## clean amorphous InGaZnO4 surface, surface Zn atom (bonded to 3 O, and to O of the adsorbate; 1.6 Å below the adsorbate-free surface's top heavy atom) beside intact adsorbed acetic acid, at a coverage of 0.86/nm²
PBEsol ΔSCF on r2SCAN+rVV10 geometries results
remark: its lab check passed, but had no case like this; one small patch, and a learned potential made the glass; its calibration, in a metal, may not carry over; at best metastable, as a reacted form is lower
binding energy E_b of the zinc 2p3/2 level with respect to the vacuum level of the surface without adsorbates (calibrated to one measured line): 1027.27 eV

## hydroxylated wurtzite ZnO(0001) with a bridging OH density of 5.6 × 10¹⁴ cm⁻², surface Zn atom (bonded to 3 O, and to N of the adsorbate; 1.1 Å below the adsorbate-free surface's top heavy atom) beside the adsorbed product of the step O-H* + Hf(NMe2)4 → O-Hf(NMe2)3* + HNMe2, at a coverage of 0.92/nm²
PBEsol ΔSCF on r2SCAN+rVV10 geometries results
remark: its lab check passed, but had no case like this; the slab has an unscreened polarization field; the slab's own field lowers the top's lines by roughly 0.2 eV against the substrate's; its calibration, in a metal, may not carry over; the product may have lower forms
binding energy E_b of the zinc 2p3/2 level with respect to the vacuum level of the surface without adsorbates (calibrated to one measured line): 1024.20 eV